{"compound": "europium hafnate", "space_group": "Fd-3m", "system": "neutral O vacancy defect (VO) (next to 2 Hf), 44-atom supercell", "method": "PBEsol", "D(E) averaged from about 0.4 eV below to about 0.4 eV above EF [states/eV per atom]": 1.025, "spin polarisation of the electronic states near the Fermi level [%]": 100, "total spin moment ms of the cell [Bohr magnetons]": 50, "maximum atom-resolved spin moment [Bohr magnetons]": 6.204}
{"compound": "Ag2SiS3", "space_group": "P21/c", "method": "r²SCAN", "cell volume per atom [Å^3/atom]": 21.4}
{"compound": "BaRhPtIn2", "space_group": "P4/nmm", "method": "HSE06", "D(E) averaged from about 0.2 eV below to about 0.2 eV above EF [states/eV per atom]": 0.383}
{"compound": "Mg5Ni3O8", "space_group": "R-3m", "system": "neutral O vacancy defect (VO) (next to 3 Mg and 3 Ni), 32-atom supercell", "method": "HSE06", "remark": "doubtful: the moment doesn't fit the electron count, so bands are partly filled on this k-mesh", "computed largest eigenvalue gap in the neighborhood of the Fermi level [eV]": 1.647, "computed energy gap between occupied and unoccupied states [eV]": 0.000, "total spin moment ms of the cell [Bohr magnetons]": 10.5, "maximum atom-resolved spin moment [Bohr magnetons]": 1.696}
{"compound": "CdHg2SSe2", "space_group": "Cmc21", "system": "(100) surface, 6.4 Å film", "method": "HSE06", "electron affinity (EA) [eV]": 4.08}
{"compound": "Ge2SnSiO8", "space_group": "Imm2", "method": "HSE06@PBE", "computed electronic band gap [eV]": 3.62}
{"compound": "BaSrZn2SiSn", "space_group": "P3m1", "method": "optPBE-vdW", "remark": "doubtful: it includes the strain energy of another functional's geometry", "formation energy per atom [eV per atom]": -0.49}
{"compound": "In6GaPAs6", "space_group": "Cm", "system": "substitutional S on the As site (SAs) (site 2 of 6), sublattice concentration 1/18", "method": "r²SCAN", "remark": "doubtful", "substitution energy [eV]": -0.17}
{"compound": "Ta2WGe6", "space_group": "C222", "system": "(001) slab, thickness t = 6.7 Å", "method": "r²SCAN", "specific surface energy [J m-2]": 1.78}
{"compound": "TaTi2C3", "space_group": "P-3m1", "system": "B substituting for C (next to 3 Ta and 3 Ti), 1 in 12", "method": "PBEsol", "D(E) averaged from about 0.4 eV below to about 0.4 eV above EF [states/eV per atom]": 0.248}
{"compound": "HfNbMo2N4", "space_group": "P3m1", "method": "SOGGA", "D(E) averaged from about 0.4 eV below to about 0.4 eV above EF [states/eV per atom]": 0.491}
{"compound": "IrCoGe2", "space_group": "Fm-3m", "system": "(110) slab, thickness t = 6.3 Å", "method": "PBEsol", "D(E) averaged from about 0.2 eV below to about 0.2 eV above EF [states/eV per atom]": 0.690, "spin polarisation of the electronic states near the Fermi level [%]": -9.28, "maximum atom-resolved spin moment [Bohr magnetons]": 0.621}